DFT results

Task: estimate the rev-vdW-DF2 result for the (010) surface of orthorhombic ordered Sc0.5In0.5N [Pmmn, No. 59] (4.6 Å film) (remark: doubtful: it includes the strain energy of another functional's geometry).
Answer: γ_surf 1.10 J/m²

Q: What does DFT (PBEsol) give for the (110) surface of niobium iron antimonide half-Heusler (8.3 Å film)?
A: The γ_surf is 2.20 J/m².

Q: What does DFT (r2SCAN) give for the (100) surface of tetragonal ordered Sn0.5Ge0.5O2 [P-421m, No. 113] (9.2 Å film)?
A: The γ_surf is 1.27 J/m².

Task: estimate the DFT (PBEsol) result for the (10-10) surface of wurtzite zinc sulfide (10.0 Å film) (remark: doubtful: it includes the strain energy of another functional's geometry).
Answer: γ_surf 0.47 J/m²